Simulation summary

* a-SiO2 (4.1 OH/nm²), reaction O-H* + TaCl5 → O-TaCl4* + HCl, 1.45 nm² cell: HSE06-D3(BJ)//r2SCAN+rVV10 (remark: not checked against measurements; one patch of a glass that a learned potential made; the slab has a lower form) reaction energy (from the separated reactants to the adsorbed products) -1.17 eV, reaction energy (from the separated reactants to the separated products) -0.94 eV, desorption energy of the gaseous product 0.23 eV
* Al(CH3CH(CH2)CH3)(Cp)* → Al(Cp)* + CH3CH(CH2)CH3* on Al/Co-terminated CoAl(110): optB88-vdW//rev-vdW-DF2 (remark: this method puts whole depositions too far uphill; the program warned about an electronic state) reaction energy (each species adsorbed separately) 0.29 eV